DFT results

With GLLB-SC, we obtain for Zn3PI3 (Pm) a direction-averaged hole mass mh (harmonic mean) of 0.445 m₀.

With PET-OMAD-S (machine-learned potential), we obtain for AlHfMgN4Sc (P2/m) a shear modulus (VRH average) of 148.8 GPa, a polycrystalline Young's modulus (Hill) of 363.0 GPa, a maximum phonon frequency at Γ (simulation cell) of 677.2 cm-1, an energy relative to the composition-weighted average of MgSc2HfN4 and MgAl2HfN4 in their P2/m forms of 61.66 meV per atom, a Poisson's ratio νH in the Hill approximation of 0.220 and a longitudinal wave speed cL in a polycrystal of 7.892 km s⁻¹.

With r²SCAN+rVV10, we obtain for AlGeMn2 (I4mm) (at the lattice parameters of Mn2GaGe) (remark: doubtful: the cells may be in different spin or electronic states, so their differences needn't come from the stated change) an electronic DOS in a window of about ±0.2 eV centered on the Fermi energy of 0.712 states/eV per atom and an average Fermi velocity of 1.785 10⁵ m/s.

Calculations on NaCl2 (I4/mmm) with DFT-HSE06 yield a calculated E_gap of 4.17 eV.

With evGW@r²SCAN, we obtain for MgPSbSi (I212121) (at the lattice parameters of MgSiPAs) a calculated E_gap of 1.18 eV.

Calculations on ScPdNiIn (F-43m) with MACE-MPA-0 (machine-learned potential) yield an average volume per atom of 16.8 Å^3/atom.

Calculations on Sn3S2Se4 (P-3m1) with DFT (LDA) yield a lowest optical phonon frequency at Γ (imaginary shown as negative) of 20.50 cm-1.

Calculations on AsP6Sb (R3) with SevenNet-0 (machine-learned potential) (remark: doubtful: it relaxed to a cell whose proportions differ from the given one's by over 8%) yield an average volume per atom of 23.6 Å^3/atom.